Relaxed structures from a DFT study of Ru(PF3)4 adsorbed on Ru(0001) precovered with 2.5 I per nm²

They can include metastable forms and reference structures, such as a clean host or a free molecule. Learned potentials proposed many of the starting structures, and made any amorphous part.

A slab (F12I4P4Ru101), relaxed in rev-vdW-DF2 with the first 50 atoms held:
121
Lattice="13.5531 0 0 -6.7765 11.7373 0 0 0 25" pbc="T T F"
Ru 0 1.565 6
Ru 2.711 1.565 6
Ru 5.421 1.565 6
Ru 8.132 1.565 6
Ru 10.842 1.565 6
Ru -1.355 3.912 6
Ru 1.355 3.912 6
Ru 4.066 3.912 6
Ru 6.777 3.912 6
Ru 9.487 3.912 6
Ru -2.711 6.26 6
Ru 0 6.26 6
Ru 2.711 6.26 6
Ru 5.421 6.26 6
Ru 8.132 6.26 6
Ru -4.066 8.607 6
Ru -1.355 8.607 6
Ru 1.355 8.607 6
Ru 4.066 8.607 6
Ru 6.776 8.607 6
Ru -5.421 10.955 6
Ru -2.711 10.955 6
Ru 0 10.955 6
Ru 2.711 10.955 6
Ru 5.421 10.955 6
Ru 1.355 0.782 8.138
Ru 4.066 0.782 8.138
Ru 6.777 0.782 8.138
Ru 9.487 0.782 8.138
Ru 12.198 0.782 8.138
Ru 0 3.13 8.138
Ru 2.711 3.13 8.138
Ru 5.421 3.13 8.138
Ru 8.132 3.13 8.138
Ru 10.843 3.13 8.138
Ru -1.355 5.477 8.138
Ru 1.355 5.477 8.138
Ru 4.066 5.477 8.138
Ru 6.777 5.477 8.138
Ru 9.487 5.477 8.138
Ru -2.711 7.825 8.138
Ru 0 7.825 8.138
Ru 2.711 7.825 8.138
Ru 5.421 7.825 8.138
Ru 8.132 7.825 8.138
Ru -4.066 10.172 8.138
Ru -1.355 10.172 8.138
Ru 1.355 10.172 8.138
Ru 4.066 10.172 8.138
Ru 6.777 10.172 8.138
Ru 0.012 1.574 10.279
Ru 2.72 1.55 10.287
Ru 5.41 1.56 10.276
Ru 8.133 1.576 10.274
Ru 10.845 1.565 10.276
Ru -1.347 3.903 10.279
Ru 1.349 3.909 10.279
Ru 4.055 3.922 10.258
Ru 6.787 3.91 10.28
Ru 9.483 3.907 10.284
Ru -2.711 6.27 10.283
Ru 0.007 6.259 10.27
Ru 2.714 6.255 10.284
Ru 5.42 6.258 10.264
Ru 8.126 6.263 10.277
Ru -4.063 8.599 10.264
Ru -1.377 8.61 10.268
Ru 1.356 8.609 10.276
Ru 4.066 8.607 10.269
Ru 6.791 8.621 10.261
Ru -0.002 10.939 10.259
Ru 2.702 10.95 10.278
Ru -5.428 10.965 10.259
Ru -2.708 10.965 10.281
Ru 5.43 10.955 10.282
Ru 1.37 0.797 12.332
Ru 6.807 0.767 12.321
Ru 9.482 0.776 12.345
Ru 12.227 0.785 12.346
Ru 0.03 3.103 12.337
Ru 2.702 3.119 12.342
Ru 5.424 3.131 12.323
Ru 10.846 3.133 12.349
Ru -1.356 5.476 12.331
Ru 1.358 5.465 12.35
Ru 9.479 5.486 12.346
Ru -2.723 7.837 12.33
Ru -0.011 7.841 12.336
Ru 2.696 7.841 12.33
Ru 5.438 7.849 12.328
Ru 8.148 7.834 12.316
Ru -1.35 10.172 12.332
Ru 1.325 10.192 12.329
Ru 4.073 10.168 12.332
Ru 6.787 10.17 12.322
Ru 4.096 0.804 12.38
Ru 8.057 3.088 12.388
Ru 4.088 5.462 12.354
Ru 6.779 5.481 12.351
Ru -4.081 10.17 12.464
Ru 5.981 1.82 14.544
I -2.674 4.732 14.563
I 5.463 6.4 14.561
I 1.314 7.077 14.572
P -4.387 10.016 14.629
I 4.124 11.709 14.56
F 2.809 2.876 15.028
F -1.225 10.251 15.015
F 7.687 9.876 15.223
F -3.76 8.812 15.456
P -0.491 11.603 15.495
F 0.958 10.944 15.626
F -3.934 11.173 15.616
P 4.253 2.581 15.676
P 7.395 2.77 15.913
F 7.705 4.327 15.924
F 8.901 2.274 16.02
F 4.355 3.973 16.447
F 3.706 1.756 16.907
F -0.877 11.437 17.023
F 7.076 2.661 17.464

A slab (F12I4P4Ru101), relaxed in rev-vdW-DF2 with the first 50 atoms held:
121
Lattice="13.5531 0 0 -6.7765 11.7373 0 0 0 25" pbc="T T F"
Ru 0 1.565 6
Ru 2.711 1.565 6
Ru 5.421 1.565 6
Ru 8.132 1.565 6
Ru 10.842 1.565 6
Ru -1.355 3.912 6
Ru 1.355 3.912 6
Ru 4.066 3.912 6
Ru 6.777 3.912 6
Ru 9.487 3.912 6
Ru -2.711 6.26 6
Ru 0 6.26 6
Ru 2.711 6.26 6
Ru 5.421 6.26 6
Ru 8.132 6.26 6
Ru -4.066 8.607 6
Ru -1.355 8.607 6
Ru 1.355 8.607 6
Ru 4.066 8.607 6
Ru 6.776 8.607 6
Ru -5.421 10.955 6
Ru -2.711 10.955 6
Ru 0 10.955 6
Ru 2.711 10.955 6
Ru 5.421 10.955 6
Ru 1.355 0.782 8.138
Ru 4.066 0.782 8.138
Ru 6.777 0.782 8.138
Ru 9.487 0.782 8.138
Ru 12.198 0.782 8.138
Ru 0 3.13 8.138
Ru 2.711 3.13 8.138
Ru 5.421 3.13 8.138
Ru 8.132 3.13 8.138
Ru 10.843 3.13 8.138
Ru -1.355 5.477 8.138
Ru 1.355 5.477 8.138
Ru 4.066 5.477 8.138
Ru 6.777 5.477 8.138
Ru 9.487 5.477 8.138
Ru -2.711 7.825 8.138
Ru 0 7.825 8.138
Ru 2.711 7.825 8.138
Ru 5.421 7.825 8.138
Ru 8.132 7.825 8.138
Ru -4.066 10.172 8.138
Ru -1.355 10.172 8.138
Ru 1.355 10.172 8.138
Ru 4.066 10.172 8.138
Ru 6.777 10.172 8.138
Ru 4.094 3.913 10.241
Ru 0.004 1.568 10.291
Ru 2.72 1.552 10.275
Ru 5.403 1.565 10.289
Ru 8.123 1.565 10.274
Ru 10.843 1.565 10.265
Ru -1.352 3.91 10.281
Ru 1.349 3.908 10.267
Ru 6.779 3.904 10.275
Ru 9.481 3.913 10.274
Ru 2.714 6.249 10.266
Ru -2.712 6.264 10.261
Ru 0.003 6.259 10.276
Ru 5.417 6.264 10.276
Ru 8.134 6.258 10.28
Ru -4.061 8.62 10.284
Ru -1.351 8.606 10.27
Ru 1.351 8.6 10.275
Ru 4.06 8.607 10.273
Ru 6.772 8.611 10.278
Ru -5.409 10.952 10.265
Ru -2.721 10.969 10.286
Ru -0.021 10.964 10.266
Ru 2.707 10.954 10.268
Ru 5.429 10.956 10.281
Ru 6.789 0.792 12.328
Ru 9.455 0.782 12.324
Ru 5.427 3.136 12.34
Ru 8.101 3.137 12.318
Ru 10.843 3.115 12.335
Ru 2.72 3.181 12.298
Ru -1.34 5.476 12.344
Ru 1.358 5.462 12.328
Ru 4.05 5.454 12.318
Ru 6.769 5.457 12.348
Ru 9.492 5.46 12.346
Ru -2.708 7.843 12.345
Ru 0.002 7.828 12.32
Ru 2.697 7.797 12.341
Ru 5.421 7.825 12.339
Ru 8.115 7.86 12.337
Ru -1.349 10.139 12.323
Ru -4.088 10.189 12.346
Ru 1.336 10.165 12.333
Ru 4.07 10.156 12.329
Ru 6.812 10.21 12.33
Ru 1.309 0.785 12.382
Ru 12.204 0.778 12.37
Ru 0.08 3.118 12.371
Ru 4.055 0.768 12.669
P 4.982 0.123 14.562
I 10.675 1.554 14.554
Ru 1.948 2.311 14.561
I -2.69 6.289 14.565
I 6.736 7.064 14.577
I 2.682 9.332 14.566
F -1.579 10.304 14.947
F 6.483 0.578 14.958
F 5.178 3.143 15.176
F 0.726 5.249 15.353
P 3.635 3.327 15.567
F 3.672 4.921 15.593
F -4.828 10.852 15.593
P 0.665 3.687 15.652
P 1.397 0.585 15.847
F -0.909 3.57 15.804
F 13.425 0.172 16.038
F 4.403 0.479 16.008
F 3.844 3.13 17.122
F 0.939 3.818 17.212
F 1.749 0.648 17.391

A slab (F12I4P4Ru101), relaxed in rev-vdW-DF2 with the first 50 atoms held:
121
Lattice="13.5531 0 0 -6.7765 11.7373 0 0 0 25" pbc="T T F"
Ru 0 1.565 6
Ru 2.711 1.565 6
Ru 5.421 1.565 6
Ru 8.132 1.565 6
Ru 10.842 1.565 6
Ru -1.355 3.912 6
Ru 1.355 3.912 6
Ru 4.066 3.912 6
Ru 6.777 3.912 6
Ru 9.487 3.912 6
Ru -2.711 6.26 6
Ru 0 6.26 6
Ru 2.711 6.26 6
Ru 5.421 6.26 6
Ru 8.132 6.26 6
Ru -4.066 8.607 6
Ru -1.355 8.607 6
Ru 1.355 8.607 6
Ru 4.066 8.607 6
Ru 6.776 8.607 6
Ru -5.421 10.955 6
Ru -2.711 10.955 6
Ru 0 10.955 6
Ru 2.711 10.955 6
Ru 5.421 10.955 6
Ru 1.355 0.782 8.138
Ru 4.066 0.782 8.138
Ru 6.777 0.782 8.138
Ru 9.487 0.782 8.138
Ru 12.198 0.782 8.138
Ru 0 3.13 8.138
Ru 2.711 3.13 8.138
Ru 5.421 3.13 8.138
Ru 8.132 3.13 8.138
Ru 10.843 3.13 8.138
Ru -1.355 5.477 8.138
Ru 1.355 5.477 8.138
Ru 4.066 5.477 8.138
Ru 6.777 5.477 8.138
Ru 9.487 5.477 8.138
Ru -2.711 7.825 8.138
Ru 0 7.825 8.138
Ru 2.711 7.825 8.138
Ru 5.421 7.825 8.138
Ru 8.132 7.825 8.138
Ru -4.066 10.172 8.138
Ru -1.355 10.172 8.138
Ru 1.355 10.172 8.138
Ru 4.066 10.172 8.138
Ru 6.777 10.172 8.138
Ru 2.689 1.562 10.244
Ru 0.005 1.558 10.284
Ru 5.426 1.561 10.28
Ru 8.127 1.555 10.285
Ru 10.842 1.56 10.267
Ru -1.356 3.912 10.275
Ru 1.359 3.916 10.276
Ru 4.069 3.917 10.277
Ru 6.774 3.909 10.28
Ru 9.494 3.915 10.273
Ru -2.703 6.271 10.268
Ru 0.008 6.262 10.277
Ru 2.723 6.251 10.268
Ru 5.413 6.256 10.264
Ru 8.133 6.261 10.277
Ru -4.057 8.618 10.284
Ru -1.372 8.607 10.258
Ru 1.349 8.603 10.275
Ru 4.068 8.602 10.274
Ru 6.777 8.62 10.262
Ru -5.402 10.95 10.286
Ru -2.717 10.945 10.27
Ru 5.436 10.948 10.278
Ru -0.008 10.959 10.284
Ru 2.711 10.959 10.279
Ru 1.363 0.773 12.345
Ru 4.055 0.829 12.311
Ru 9.489 0.79 12.347
Ru 12.216 0.764 12.347
Ru 0.035 3.13 12.334
Ru 2.743 3.116 12.321
Ru 5.394 3.122 12.341
Ru 8.117 3.137 12.332
Ru 10.847 3.11 12.335
Ru -1.343 5.503 12.343
Ru 1.381 5.473 12.343
Ru 4.08 5.464 12.326
Ru 6.763 5.483 12.346
Ru 9.502 5.489 12.322
Ru -2.675 7.822 12.336
Ru 2.725 7.809 12.336
Ru 5.438 7.814 12.315
Ru 8.09 7.818 12.317
Ru -0.049 7.856 12.324
Ru 4.096 10.138 12.336
Ru 6.779 10.173 12.328
Ru 6.709 0.758 12.376
Ru -1.313 10.168 12.364
Ru 1.346 10.164 12.352
Ru -4.037 10.138 12.651
I 10.905 1.545 14.583
I 0.053 4.736 14.575
I 8.209 4.781 14.555
P -4.479 9.24 14.601
I 2.736 9.328 14.568
Ru -2.006 11.559 14.577
F 7.843 8.164 14.759
F 1.558 0.801 15.074
F 5.87 2.827 15.244
F -3.448 8.248 15.312
F 7.661 1.237 15.531
P 6.079 1.273 15.52
P 3.085 0.881 15.559
F 3.125 2.471 15.641
F -0.8 8.534 15.563
F -4.917 10.01 15.921
P -1.213 10.014 15.985
F 0.166 10.347 16.716
F 2.791 0.65 17.095
F 5.933 1.399 17.099
F -2.01 9.627 17.297

A slab (F12I4P4Ru101), relaxed in rev-vdW-DF2 with the first 50 atoms held:
121
Lattice="13.5531 0 0 -6.7765 11.7373 0 0 0 25" pbc="T T F"
Ru 0 1.565 6
Ru 2.711 1.565 6
Ru 5.421 1.565 6
Ru 8.132 1.565 6
Ru 10.842 1.565 6
Ru -1.355 3.912 6
Ru 1.355 3.912 6
Ru 4.066 3.912 6
Ru 6.777 3.912 6
Ru 9.487 3.912 6
Ru -2.711 6.26 6
Ru 0 6.26 6
Ru 2.711 6.26 6
Ru 5.421 6.26 6
Ru 8.132 6.26 6
Ru -4.066 8.607 6
Ru -1.355 8.607 6
Ru 1.355 8.607 6
Ru 4.066 8.607 6
Ru 6.776 8.607 6
Ru -5.421 10.955 6
Ru -2.711 10.955 6
Ru 0 10.955 6
Ru 2.711 10.955 6
Ru 5.421 10.955 6
Ru 1.355 0.782 8.138
Ru 4.066 0.782 8.138
Ru 6.777 0.782 8.138
Ru 9.487 0.782 8.138
Ru 12.198 0.782 8.138
Ru 0 3.13 8.138
Ru 2.711 3.13 8.138
Ru 5.421 3.13 8.138
Ru 8.132 3.13 8.138
Ru 10.843 3.13 8.138
Ru -1.355 5.477 8.138
Ru 1.355 5.477 8.138
Ru 4.066 5.477 8.138
Ru 6.777 5.477 8.138
Ru 9.487 5.477 8.138
Ru -2.711 7.825 8.138
Ru 0 7.825 8.138
Ru 2.711 7.825 8.138
Ru 5.421 7.825 8.138
Ru 8.132 7.825 8.138
Ru -4.066 10.172 8.138
Ru -1.355 10.172 8.138
Ru 1.355 10.172 8.138
Ru 4.066 10.172 8.138
Ru 6.777 10.172 8.138
Ru 2.693 1.552 10.245
Ru 0.005 1.566 10.277
Ru 5.422 1.559 10.285
Ru 8.131 1.553 10.287
Ru 10.839 1.562 10.265
Ru -1.349 3.918 10.271
Ru 1.347 3.914 10.277
Ru 4.074 3.911 10.275
Ru 6.771 3.908 10.282
Ru 9.494 3.913 10.275
Ru -2.701 6.263 10.272
Ru -0.005 6.261 10.272
Ru 2.709 6.253 10.27
Ru 5.42 6.266 10.261
Ru 8.136 6.255 10.277
Ru -4.057 8.617 10.278
Ru -1.372 8.609 10.264
Ru 1.348 8.603 10.273
Ru 4.07 8.601 10.269
Ru 6.777 8.62 10.266
Ru -2.72 10.939 10.278
Ru -5.402 10.951 10.282
Ru -0.009 10.956 10.285
Ru 2.71 10.964 10.28
Ru 5.438 10.951 10.269
Ru 1.356 0.785 12.336
Ru 4.059 0.811 12.315
Ru 12.222 0.769 12.339
Ru 0.009 3.13 12.325
Ru 2.712 3.109 12.335
Ru 5.421 3.09 12.342
Ru 8.112 3.133 12.334
Ru 10.869 3.135 12.343
Ru -1.347 5.5 12.33
Ru 1.333 5.477 12.348
Ru 4.078 5.481 12.33
Ru 6.775 5.488 12.336
Ru 9.512 5.482 12.334
Ru -2.677 7.819 12.342
Ru -0.048 7.826 12.324
Ru 2.711 7.827 12.329
Ru 5.442 7.827 12.315
Ru 8.104 7.822 12.31
Ru 4.101 10.144 12.325
Ru 6.776 10.171 12.327
Ru 6.708 0.753 12.378
Ru 9.494 0.794 12.354
Ru -1.315 10.161 12.373
Ru 1.347 10.165 12.355
Ru -4.045 10.143 12.689
I 10.966 1.59 14.58
I 2.722 4.714 14.552
I 8.188 4.753 14.554
I 2.8 9.341 14.555
P -4.913 9.465 14.587
Ru -1.991 11.538 14.591
F 7.851 8.03 14.731
F 1.743 1.122 15.2
F 7.515 10.286 15.362
F 7.773 1.024 15.495
F 6.028 2.683 15.487
F -1.437 8.319 15.531
P 6.194 1.107 15.597
P 3.171 0.72 15.795
F -4.05 9.127 15.882
P -1.321 9.859 15.896
F 0.213 9.826 16.328
F 3.441 2.113 16.513
F -4.156 11.719 17.08
F 6.163 1.063 17.187
F -1.889 9.758 17.369

A slab (F12I4P4Ru101), relaxed in rev-vdW-DF2 with the first 50 atoms held:
121
Lattice="13.5531 0 0 -6.7765 11.7373 0 0 0 25" pbc="T T F"
Ru 0 1.565 6
Ru 2.711 1.565 6
Ru 5.421 1.565 6
Ru 8.132 1.565 6
Ru 10.842 1.565 6
Ru -1.355 3.912 6
Ru 1.355 3.912 6
Ru 4.066 3.912 6
Ru 6.777 3.912 6
Ru 9.487 3.912 6
Ru -2.711 6.26 6
Ru 0 6.26 6
Ru 2.711 6.26 6
Ru 5.421 6.26 6
Ru 8.132 6.26 6
Ru -4.066 8.607 6
Ru -1.355 8.607 6
Ru 1.355 8.607 6
Ru 4.066 8.607 6
Ru 6.776 8.607 6
Ru -5.421 10.955 6
Ru -2.711 10.955 6
Ru 0 10.955 6
Ru 2.711 10.955 6
Ru 5.421 10.955 6
Ru 1.355 0.782 8.138
Ru 4.066 0.782 8.138
Ru 6.777 0.782 8.138
Ru 9.487 0.782 8.138
Ru 12.198 0.782 8.138
Ru 0 3.13 8.138
Ru 2.711 3.13 8.138
Ru 5.421 3.13 8.138
Ru 8.132 3.13 8.138
Ru 10.843 3.13 8.138
Ru -1.355 5.477 8.138
Ru 1.355 5.477 8.138
Ru 4.066 5.477 8.138
Ru 6.777 5.477 8.138
Ru 9.487 5.477 8.138
Ru -2.711 7.825 8.138
Ru 0 7.825 8.138
Ru 2.711 7.825 8.138
Ru 5.421 7.825 8.138
Ru 8.132 7.825 8.138
Ru -4.066 10.172 8.138
Ru -1.355 10.172 8.138
Ru 1.355 10.172 8.138
Ru 4.066 10.172 8.138
Ru 6.777 10.172 8.138
Ru 0.012 1.561 10.296
Ru 2.717 1.555 10.287
Ru 5.436 1.565 10.263
Ru 8.133 1.572 10.265
Ru 10.846 1.567 10.281
Ru -1.351 3.91 10.268
Ru 1.36 3.904 10.279
Ru 4.064 3.911 10.271
Ru 6.785 3.908 10.278
Ru 9.483 3.906 10.268
Ru 8.136 6.248 10.277
Ru -2.708 6.267 10.273
Ru -0.007 6.256 10.279
Ru 2.712 6.254 10.28
Ru 5.423 6.258 10.259
Ru -4.058 8.609 10.278
Ru -1.377 8.63 10.284
Ru 1.352 8.616 10.276
Ru 4.07 8.602 10.27
Ru 6.778 8.603 10.276
Ru -0.007 10.946 10.288
Ru 2.699 10.948 10.278
Ru -5.415 10.953 10.296
Ru -2.699 10.96 10.255
Ru 5.421 10.952 10.284
Ru 4.075 0.804 12.336
Ru 6.796 0.786 12.326
Ru 9.474 0.776 12.34
Ru 12.206 0.763 12.335
Ru 2.705 3.126 12.327
Ru 5.42 3.11 12.317
Ru 8.141 3.137 12.322
Ru 6.802 5.448 12.349
Ru -1.377 5.48 12.349
Ru 1.377 5.477 12.341
Ru 4.077 5.454 12.344
Ru 9.474 5.474 12.315
Ru -2.702 7.81 12.329
Ru -0.019 7.843 12.346
Ru 2.695 7.837 12.323
Ru 5.421 7.818 12.332
Ru 8.164 7.793 12.313
Ru 1.308 10.182 12.335
Ru 4.053 10.163 12.332
Ru 6.761 10.169 12.328
Ru 1.412 0.797 12.372
Ru 0.023 3.116 12.365
Ru 10.828 3.143 12.35
Ru -1.383 10.182 12.393
Ru -4.122 10.124 12.478
I -1.367 3.915 14.585
I 5.462 6.265 14.57
I 1.352 7.098 14.574
F 8.477 8.029 14.612
I 4.033 11.685 14.575
P -4.837 9.702 14.662
F 7.12 10.094 14.722
Ru -3.124 11.408 14.706
F 6.818 0.99 14.867
F 5.197 2.815 14.865
P 5.236 1.215 15.069
F -2.126 8.441 15.847
F 0.744 0.759 15.996
P -1.995 10.008 16.033
P 2.323 0.819 16.071
F 2.462 2.398 16.078
F -0.414 10.085 16.07
F -4.858 9.494 16.292
F 5.394 1.382 16.659
F 2.449 0.601 17.628
F -2.222 10.046 17.593

A slab (I4Ru100), relaxed in rev-vdW-DF2 with the first 50 atoms held:
104
Lattice="13.5531 0 0 -6.7765 11.7373 0 0 0 25" pbc="T T F"
Ru 0 1.565 6
Ru 2.711 1.565 6
Ru 5.421 1.565 6
Ru 8.132 1.565 6
Ru 10.842 1.565 6
Ru -1.355 3.912 6
Ru 1.355 3.912 6
Ru 4.066 3.912 6
Ru 6.777 3.912 6
Ru 9.487 3.912 6
Ru -2.711 6.26 6
Ru 0 6.26 6
Ru 2.711 6.26 6
Ru 5.421 6.26 6
Ru 8.132 6.26 6
Ru -4.066 8.607 6
Ru -1.355 8.607 6
Ru 1.355 8.607 6
Ru 4.066 8.607 6
Ru 6.776 8.607 6
Ru -5.421 10.955 6
Ru -2.711 10.955 6
Ru 0 10.955 6
Ru 2.711 10.955 6
Ru 5.421 10.955 6
Ru 1.355 0.782 8.138
Ru 4.066 0.782 8.138
Ru 6.777 0.782 8.138
Ru 9.487 0.782 8.138
Ru 12.198 0.782 8.138
Ru 0 3.13 8.138
Ru 2.711 3.13 8.138
Ru 5.421 3.13 8.138
Ru 8.132 3.13 8.138
Ru 10.843 3.13 8.138
Ru -1.355 5.477 8.138
Ru 1.355 5.477 8.138
Ru 4.066 5.477 8.138
Ru 6.777 5.477 8.138
Ru 9.487 5.477 8.138
Ru -2.711 7.825 8.138
Ru 0 7.825 8.138
Ru 2.711 7.825 8.138
Ru 5.421 7.825 8.138
Ru 8.132 7.825 8.138
Ru -4.066 10.172 8.138
Ru -1.355 10.172 8.138
Ru 1.355 10.172 8.138
Ru 4.066 10.172 8.138
Ru 6.777 10.172 8.138
Ru 0.009 1.564 10.28
Ru 2.714 1.562 10.281
Ru 5.422 1.562 10.28
Ru 8.123 1.571 10.271
Ru 10.841 1.569 10.278
Ru -1.354 3.911 10.267
Ru 1.36 3.903 10.278
Ru 4.063 3.907 10.276
Ru 6.782 3.908 10.28
Ru 9.482 3.908 10.265
Ru -2.711 6.267 10.273
Ru -0.007 6.258 10.278
Ru 2.714 6.254 10.283
Ru 5.428 6.259 10.267
Ru 8.139 6.256 10.275
Ru -4.063 8.606 10.281
Ru -1.368 8.616 10.265
Ru 1.353 8.616 10.277
Ru 4.076 8.603 10.277
Ru 6.779 8.609 10.274
Ru -5.421 10.957 10.279
Ru -2.706 10.957 10.274
Ru -0.003 10.955 10.273
Ru 2.702 10.952 10.278
Ru 5.428 10.953 10.275
Ru 1.386 0.773 12.338
Ru 4.067 0.783 12.346
Ru 6.766 0.785 12.341
Ru 12.221 0.755 12.34
Ru 2.725 3.102 12.338
Ru 5.423 3.088 12.331
Ru 8.123 3.125 12.334
Ru -1.376 5.482 12.346
Ru 1.379 5.473 12.339
Ru 9.467 5.494 12.324
Ru -2.728 7.837 12.337
Ru -0.018 7.848 12.347
Ru 2.699 7.839 12.325
Ru 8.174 7.843 12.332
Ru -4.07 10.172 12.34
Ru -1.36 10.185 12.336
Ru 1.312 10.197 12.335
Ru 4.076 10.166 12.335
Ru 6.823 10.161 12.336
Ru 9.463 0.78 12.351
Ru 0.023 3.116 12.364
Ru 10.824 3.145 12.35
Ru 4.08 5.45 12.353
Ru 6.812 5.457 12.361
Ru 5.441 7.832 12.352
I -1.375 3.924 14.584
I 5.469 6.251 14.58
I 1.352 7.1 14.574
I 4.061 11.684 14.575
